Calculated properties

r²SCAN run on Sc4Pd2AgZn (space group R-3m) finished: real part of the dielectric function at 633 nm = -3.1, imaginary part of the relative permittivity at 633 nm = 5.5
r²SCAN run on monoclinic Na4O4Pu (space group C2/m, no. 12) finished: formation energy per atom = -2.18 eV per atom